PBEsol run on Ni9Fe2Si (space group P4/mmm, no. 123) finished: isotropic aggregate V_S = 3.471 km s⁻¹, elastic Debye temperature θ_D = 526.4 K
r²SCAN run on In5N2Sb3 (space group Cm, no. 8) finished: mean radius of the first coordination shell around the indium site = 2.440 Å
r2SCAN+SOC run on In4K4As3P (space group P1, no. 1) (remark: doubtful: it includes the strain energy of another functional's geometry) finished: formation energy = -0.6 eV atom⁻¹
r²SCAN run on Y2Ti6N (space group P-3m1, no. 164), at 3 GPa finished: cell volume per atom = 18 Å3/atom
HSE06 run on K2UF6 (space group P-62m) finished: highest spin magnetic moment among all atomic sites = 1.967 μB
GAM run on NbTaCr2C4 (space group R3m, no. 160), R3m order with 30% unlike pairs (remark: doubtful: it includes the strain energy of another functional's geometry) finished: formation energy = 0.3 eV atom⁻¹
r²SCAN run on Y2W (space group I4/mmm), at 2 GPa finished: cell volume per atom = 26 Å3/atom
HISS run on Mo2TaB2 (space group P4/mbm, no. 127), +2.4% biaxial strain in the (001) plane, other dimensions held finished: calculated energy gap = 0.0 eV
PBEsol run on Co2TiB4 (space group Immm, no. 71) finished: DOS near E_F (about ±0.2 eV) = 0.453 states/eV per atom
SevenNet-0 (machine-learned potential) run on Al4Ni2PtHf (space group R3m, no. 160) finished: G_Hill = 33.13 GPa, E_Hill = 91.40 GPa, C11 = 213.8 GPa, C12 = 148.1 GPa, C13 = 93.61 GPa, C33 = 125.3 GPa
PBE0 run on Pb3CdS4 (space group R-3m) finished: calculated energy gap = 1.6 eV
PBEsol+SOC run on Mn5B6 (space group Cmmm), no spin finished: calculated energy gap = 0.0 eV